Simulation summary

perovskite SrTiO3 with 1 Ga for Ti and 1 interstitial H in 4 formula units, lowest arrangement found, stress-free, space group Pm, pseudocubic axes a ≤ b ≤ c
functional: r2SCAN+rVV10
remark: not checked against measurements; omits the quantum motion that keeps real SrTiO3 non-polar; includes local shifts around the defects
mean polar displacement of Ti along a: 0.005 Å
mean polar displacement of Ti along b: 0.000 Å
mean polar displacement of Ti along c: 0.118 Å

elemental ruthenium [P6_3/mmc, No. 194], O atom adsorption on the (0001) surface, unreconstructed vicinal (01-19) surface, close-packed A-type step (square microfacet), alternating A and B steps, average terrace width 10.5 Å, one O per 8.1 Å of step length, O at a step site bound to 2 step-edge Ru
functional: DFT (PBEsol)
remark: not checked against measurements; on a coarse k-mesh; may be a saddle
energy above its best site at the step: 0.18 eV

one Ta atom on free-standing pristine monolayer 1T-PtSe2
functional: RPBE on r2SCAN+rVV10 geometries
remark: not checked against measurements
barrier to pass through the sheet from where it lands: 1.22 eV

SiICH3 adsorbed on Si-terminated tetragonal MoSi2(112)
functional: RPBE//rev-vdW-DF2
remark: the same calculation in rev-vdW-DF2 missed its lab check
formation energy (against CH4(g), SiH4(g), HI(g) and H2(g)): -0.52 eV

scission of surface-bound Mo(PF2)2(PF3) into surface-bound Mo(PF2)(PF3) and PF2 on Mo(110)
functional: optB88-vdW//rev-vdW-DF2
remark: this method puts whole depositions too far uphill; a ligand is bound by another atom than usual
reaction energy (each species adsorbed separately): -0.04 eV

CaPtSb [Pnma, No. 62], after r2SCAN structural relaxation, unit cell with b < a < c
functional: r2SCAN + Boltzmann transport with a constant mean free path
remark: not checked against measurements
transverse orbital magnetoresistance Δρ/ρ (averaged over three axes, with field times mean free path at 100 T nm): 2.0 %
transverse orbital magnetoresistance Δρ/ρ (averaged over three axes, with field times mean free path at 1000 T nm): 47 %
longitudinal orbital magnetoresistance Δρ/ρ (averaged over three axes, with field times mean free path at 100 T nm): 0.97 %
longitudinal orbital magnetoresistance Δρ/ρ (averaged over three axes, with field times mean free path at 1000 T nm): 22 %

gaseous Ga2(C6H14NO)2(Me)4 (C6H14NO has SMILES CNCC(C)(C)C[O-]), from the crystal with space group P21/c, 2 formula units per primitive cell, hypothetical packing copied from the Al analogue
functional: rev-vdW-DF2
dipole moment: 0.00 D
mean Ga-O bond length: 2.045 Å
mean Ga-C bond length: 1.984 Å
mean Ga-N bond length: 2.424 Å

hydrogenated a-SiC containing 42 atom % H (Si40C44H60 supercell), reaction Si-Si + H2 → Si-H + H-Si of one molecule with one Si-Si bond, at one representative 2.28 Å bond, attacked Si coordinated to 2 C and 2 Si, leaving Si coordinated to 3 C and 1 Si at 103°, 112° and 117° to that bond
functional: rev-vdW-DF2 on r2SCAN+rVV10 geometries
remark: barely checked against measurements; the glass is a bond-switching model; other bonds change too; probably about 0.2 eV too low, to judge by coupled cluster on molecules; leaves out any barrier to the bond's final parting
transition-state energy (relative to the free gas and the empty glass): 2.55 eV
activation barrier (from the molecule's lowest state beside the bond): 2.39 eV